Computed values

r2SCAN+U run on perovskite TlCrO3 finished: shear modulus = 90 GPa, elastic modulus (E) = 234 GPa
r2SCAN+U run on Li2Ni3F8 [C2/m, monoclinic] finished: shear modulus = 23 GPa, elastic modulus (E) = 62 GPa
LDA run on chalcopyrite MgSiP2 [I-42d, tetragonal] finished: shear modulus = 33 GPa, elastic modulus (E) = 87 GPa
r2SCAN run on Zr3Ta2C5 [R-3m] finished: shear modulus = 204.1 GPa, elastic modulus (E) = 490 GPa
r2SCAN run on Ba3Sb2P [P-62m, hexagonal] finished: shear modulus = 16 GPa, elastic modulus (E) = 42 GPa
r2SCAN+U run on FeIrO4 [Cmmm, orthorhombic] finished: shear modulus = 98 GPa, elastic modulus (E) = 257 GPa
r2SCAN run on Fe4Pt [I4/m, tetragonal] finished: shear modulus = 85 GPa, elastic modulus (E) = 223 GPa
r2SCAN run on AlS [R3m, rhombohedral] finished: shear modulus = 16 GPa, elastic modulus (E) = 40 GPa